Simulation summary

r2SCAN on r2SCAN+rVV10 geometries run on pristine α-Al2O3(0001), reacted HI (split into I (on Al) and H (on O)), coverage 0.73 per nm² (remark: other products may be lower) finished: E_vac(with adsorbate) − E_vac(without adsorbate) = 0.68 eV
r2SCAN on r2SCAN+rVV10 geometries run on (101) surface of α-cristobalite SiO2 with a single-silanol density of 4.9 nm⁻², intact adsorbed TaCl5, coverage 0.61 per nm² finished: E_vac(with adsorbate) − E_vac(without adsorbate) = 0.22 eV